DFT results

According to r²SCAN, orthorhombic Hf₂V₂CN₃ in Cmmm has an average volume per atom of 10.5 Å³/atom. According to r²SCAN+rVV10, tetragonal FePd₂Cu in P4/mmm (-0.75% uniaxial strain along [001]) has an average DOS within approximately ±0.2 eV of the Fermi level of 0.575 states/eV per atom, a Fermi velocity averaged over the Fermi surface of 4.987 10⁵ m/s, a degree of spin polarisation around EF of -57.49 %, a largest on-site spin moment of 3.356 μ_B, a strain energy per atom of 0.121 meV/atom and a σ (uniaxial, tension positive) of -0.383 GPa. At the HSE06 level, orthorhombic TaPt in Pmma (-1% uniaxial strain along [001]) shows an average DOS within approximately ±0.2 eV of the Fermi level of 0.624 states/eV per atom, a Fermi velocity averaged over the Fermi surface of 4.693 10⁵ m/s, a strain energy per atom of 2.114 meV/atom and a σ (uniaxial, tension positive) of -4.051 GPa. According to PBEsol, cubic Ru₄Ni₃PdP₄ in P-43m has an average volume per atom of 13.0 Å³/atom. At the PBEsol level, orthorhombic Cd₂ZnS₂Te in Imm2 (remark: without LO-TO splitting) shows a top zone-centre optical mode of 279 cm-1. At the PET-OMAD-S (machine-learned potential) level, cubic RhRuAl₂ in Fm-3m (on the lattice of RhCoAl2) shows a lowest ω_opt(Γ) (< 0 if imaginary) of 240.8 cm-1. At the PBEsol level, cubic BaSrCdMoO₆ in F-43m shows a lowest ω_opt(Γ) (< 0 if imaginary) of -164.9 cm-1, a relative permittivity εr (electronic contribution, averaged over directions) of 5.163, a directionally averaged long-wavelength refractive index of 2.272 and an optical anisotropy Δn (ne − no) of 0.000. According to LDA (VWN), monoclinic Rb₂InLuS₄ in P2/m has a calculated lowest direct bandgap of 1.291 eV. At the PET-MAD-S 1.6 (machine-learned potential) level, hexagonal SrIn₅ in P6/mmm (+3.38% shear strain between [11-20] and [0001]) shows a lowest ω_opt(Γ) (< 0 if imaginary) of 45.96 cm-1. According to GAM, rhombohedral Ga₃AlP₃Sb in R3m (remark: doubtful: the gap is so narrow that the bands may be crossed or inverted) has a calculated lowest direct bandgap of 0.135 eV. At the HSE06 level, hexagonal LuPt₂Al₃ in P6/mmm shows an average DOS within approximately ±0.2 eV of the Fermi level of 0.352 states/eV per atom. At the WC level, BeCdSi2As4 in I-4 (-0.75% uniaxial strain along [001]) shows a strain energy per atom of 0.289 meV/atom and a σ (uniaxial, tension positive) of -0.567 GPa. According to PBEsol, tetragonal ZrTiAu₈ in P4/m has an average DOS within approximately ±0.4 eV of the Fermi level of 0.575 states/eV per atom, a VRH shear modulus G of 47.05 GPa, an E_Hill of 129.5 GPa, a maximum phonon frequency at Γ (simulation cell) of 209.3 cm-1, a mixing enthalpy with respect to I4/m TiAu₄ and I4/m ZrAu₄ of 1.076 meV/atom and a ν_VRH of 0.377. At the OFR2 level, monoclinic Ba₃SrPt₂I₂ in Pm (remark: doubtful: it includes the strain energy of another functional's geometry) shows a mixing enthalpy with respect to P21/m Sr₂PtI and P21/m Ba₂PtI of -4.180 meV/atom. According to PBEsol+D3(BJ)-ATM, rhombohedral AuAgCl₆ in R-3 (-1% biaxial strain in the (0001) plane) has a lowest ω_opt(Γ) (< 0 if imaginary) of 58.73 cm-1. According to PBEsol+D3, InGa2AlN2P2 in Pm has an average volume per atom of 16.3 Å³/atom.